DFT results

crystal; case; method; remark; equilibrium charge state for EF = E_VBM of 4H-SiC [e]; q(EF = EC), 4H-SiC [e]
N on C's site with added H near the interface of nitrided SiO2 on the polar faces of 4H-SiC; 1.4 Å deep on the 4H-SiC side of interface 1, nitrided SiO₂/Si-face 4H-SiC(0001); TASK; "one site in one model; shallow levels aren't counted; its depth differs with its charge"; 2; -1